[PBE0@PBE] KTaS3 [R3c]: calculated smallest direct gap = 2.163 eV
[HSE06@PBE] InGa2P3 [Cmc21, No. 36], uniaxially strained by -1% along [100]: calculated smallest direct gap = 1.781 eV
[HSE06@PBE] InAlSeTe [P3m1, No. 156]: calculated smallest direct gap = 1.026 eV
[HSE06@PBE] Sr2Pb2O3S [Fmm2, No. 42], (001) biaxial strain, ε = -1.6%: calculated smallest direct gap = 1.604 eV